Computed values

PBEsol gives the band of the Si-O stretch of OH bonded to Hf and Si (one mode per cell) at the reacting site before the step (O)2HfCl2* + H2O → (O)2HfCl(OH)* + HCl (earlier: HfCl4 binds at O-H and loses Cl as HCl, then the grafted group loses Cl as HCl to another O-H) on a-SiO₂ with 4.1 surface OH sites per nm² (1.5 nm² cell) (remark: not checked against measurements; one small patch, and a learned potential made the glass) an IR band intensity per simulation cell (electric field along the surface normal) of 33 km/mol.